Computed values

With DFT-PBEsol, we obtain for ZnRu4Ni2Hf (space group Amm2, No. 38) (biaxially strained by -2.25% in the (001) plane) an electronic density of states near the Fermi level (within about 0.2 eV) of 0.893 states/eV per atom, an E_strained − E_unstrained of 15.16 meV/atom and a mean in-plane stress (negative in compression) of -8.204 GPa.
Calculations on Sn3Ge7Si2 (space group Cm, No. 8) (biaxially strained by -1% in the (010) plane) with PET-OMat-S (machine-learned potential) yield a V/N of 25.8 Å^3/atom.
With WC, we obtain for Au2Mg2Ca3P4 (space group P-3m1, No. 164) a calculated electronic band gap of 0.00 eV.
Calculations on CoRhMnGe (space group F-43m, No. 216) with DFT-PBEsol yield an enthalpy of formation of -0.31 eV atom⁻¹.
Calculations on Mg5Cd2S4Se3 (space group R3m, No. 160) with DFT-r2SCAN yield a direction-averaged hole mass mh (harmonic mean) of 0.523 m_e.
With PET-OMat-S (machine-learned potential), we obtain for Co3FeB4 (space group Pm, No. 6) (remark: without LO-TO splitting) a highest-frequency Γ mode without LO–TO splitting of 704 cm-1.
Calculations on GaInRb2As2O (space group Cm, No. 8) with WC (remark: doubtful) yield a direction-averaged hole mass mh (harmonic mean) of 0.310 m_e.
With vdW-DF2, we obtain for Rh2Ag (space group P-3m1) an electronic density of states near the Fermi level (within about 0.2 eV) of 1.199 states/eV per atom and an avg. Fermi velocity vF of 3.569 10⁵ m/s.
Calculations on Ni5Ge (space group C2/m, No. 12) with DFT-PBEsol yield a net magnetization of 0.06 Bohr magnetons per atom.
With LAK, we obtain for niobium (-3% strain along the [001] axis, no transverse cell relaxation) an electronic density of states near the Fermi level (within about 0.2 eV) of 1.483 states/eV per atom, an avg. Fermi velocity vF of 5.615 10⁵ m/s, an E_strained − E_unstrained of 14.08 meV/atom and a stress along the uniaxial loading direction (positive for tension) of -7.418 GPa.
Calculations on Ni3Te4 (space group C2/m, No. 12) with r²SCAN-L (remark: doubtful: it includes the strain energy of another functional's geometry) yield an enthalpy of formation of -0.19 eV atom⁻¹.
With rigid-ion Morse (force field), we obtain for TiSi3O8 (space group P2/m) (+1.5% biaxial strain in the (001) plane, other dimensions held) an E_strained − E_unstrained of 8.371 meV/atom and a mean in-plane stress (negative in compression) of 9.763 GPa.